DFT results

an adsorbed layer of (CH3)3CN on Si-terminated NbSi2(10-12) (1.53 nm² cell) was studied in rev-vdW-DF2, where its work function (0.7 per nm²) equals 4.57 eV, its mean Bader charge per adsorbate (0.7 per nm²) equals -1.28 e, its work function (1.3 per nm²) equals 4.19 eV, its mean Bader charge per adsorbate (1.3 per nm²) equals -1.30 e, its work function (2.0 per nm²) equals 3.87 eV and its mean Bader charge per adsorbate (2.0 per nm²) equals -1.36 e.
Mo(110)-(2×1)-O (0.5 ML, threefold hollow sites) after adsorption of 3.6 Cl atoms/nm² (1.12 nm² cell) was studied in r2SCAN+rVV10 (remark: a rebuilt layer, which a real surface needn't reach; this method missed its lab check on level shifts), where its work function equals 5.30 eV and its change in work function from the unmodified surface equals 0.13 eV.